DFT results

Task: estimate the PBEsol result for AgCuAl (P3m1).
Answer: electron-phonon resistivity at 300 K 6.7 uOhm cm

Q: What does PBEsol give for Ti2Ag (I4/mmm)?
A: The electron-phonon resistivity at 300 K is 24.8 uOhm cm.

Q: What does PBEsol give for YNiBC (P4/nmm)?
A: The electron-phonon resistivity at 300 K is 15.8 uOhm cm.

Q: What does PBEsol give for TiZrC2 (I41/amd) (on the lattice of HfZrC2)?
A: The electron-phonon resistivity at 300 K is 37.6 uOhm cm.